DFT results

P21/c polymorph of ZrO$_2$ with an overall cation-site Al occupancy of 6.25%, a compensating O-site vacancy fraction of 1.56% and the dopants ordered to fill contiguous cation planes one at a time, perpendicular to the polar polymorph's c axis, Zr$_{30}$Al$_2$O$_{63}$ supercell, cell shape and volume relaxed to zero stress / r²SCAN+rVV10 / monoclinic angle 99.5 degrees / volume per cation site 34.83 Å³
monoclinic (P21/c) Hf0.5Zr0.5O2 with Tm on 12.5% of the cation sites and compensating vacancies on 3.12% of the O sites, stress-free, one quasi-random Hf14Zr14Tm4O62 cell / r²SCAN+rVV10 / monoclinic angle 99.0 degrees / volume per cation site 35.20 Å³